Calculated properties

ZrSSe in P-3m1, sheet, 4 layers by PBE0@PBE → EA 4.51 eV
CsLiSO$_4$ in P6$_3$, point defect $\mathrm{Rb_{Cs}}$, 1-in-4 replacement by GGA-PBE → substitutional energy 0.02 eV
GeTe, slab cut parallel to the (100) plane, roughly 12 Å in thickness, outermost Ge sites occupied by Pb by HSE (remark: doubtful: the step to a band edge, which was taken from another method's bands, may not hold here) → theoretical bandgap energy 0.00 eV
TiWCo$_4$ in P$\bar{6}$m2 by GGA-PBE → mean atomic volume 12.2 Å³/atom
TiCo(110) in Pm$\bar{3}$m, film 12.5 angstroms in thickness by PET-OMat-S (machine-learned potential) → surface energy γ 1.71 J/m^2
TaNbN$_2$ in P$\bar{6}$m2 by DFT-LDA → cell length a 2.913 angstrom, unit-cell parameter c 5.695 angstrom, theoretical density 11.98 g/cm^3, average distance from each atom to its closest neighbor 2.200 angstrom, minimum nearest-neighbour distance 2.197 angstrom
HfZr$_2$TiO$_8$ in I$\bar{4}$, vanadium substituting for Ti, 1-in-4 replacement by HSEsol → theoretical energy of the lowest unoccupied state relative to the highest occupied state 2.702 eV, cell spin magnetic moment 1 Bohr magnetons, largest atomic spin magnetic moment 0.958 Bohr magnetons
Na$_3$SbSeS$_3$ in R3m, point defect $\mathrm{Mo_{Sb}}$, 1-in-4 replacement by r²SCAN → substitutional energy -0.60 eV
SnSiO$_4$ in Cmmm, point defect $\mathrm{Ag_{Si}}$, 1-in-4 replacement by GGA-PBEsol → cell spin magnetic moment 0.944 Bohr magnetons, largest atomic spin magnetic moment 0.281 Bohr magnetons
TaVC$_2$(11$\bar{2}$0) in R$\bar{3}$m, film 7.7 angstroms in thickness by BLYP (remark: doubtful: it includes the strain energy of another functional's geometry) → surface energy γ 2.71 J/m^2
Sb2Se2Te in R3m, sheet, 1 layer by DFT-LDA (remark: doubtful) → ionisation energy 5.17 eV
HfTi$_3$(100) in Imm2, film 6.0 angstroms in thickness by PET-OMat-S (machine-learned potential) → surface energy γ 1.78 J/m^2
modified-fluorite RuO$_2$(110), film 5.1 angstroms in thickness by SevenNet-0 (machine-learned potential) → surface energy γ 1.52 J/m^2
Pb$_3$Cd$_2$S$_3$Te$_2$ in Cm, neutral point defect $\mathrm{Pb_{Te}}$ (site 1 of 2), 30-atom supercell, referenced to the pure elements by MACE-MPA-0 (machine-learned potential) → formation energy 1.42 eV
Ga$_3$AlSb$_2$As$_2$ in Pm by r²SCAN (remark: doubtful: it includes the strain energy of another functional's geometry) → formation enthalpy -0.36 eV per atom
chalcopyrite ZnGeP$_2$(110), film 9.7 angstroms in thickness by HSE → theoretical minimum direct band gap 1.842 eV [measured: bulk ZnGeP2 (chalcopyrite, I-42d): smallest direct gap = 2.37 eV (300 K, A transition, pseudodirect material)]